Mg4TeS3O16 (No. 215); DFT-r2SCAN (remark: doubtful: the cell and its end members may not have kept one structure); energy of mixing from MgSO4 and MgTeO4 in the F-43m structure 12.83 meV/atom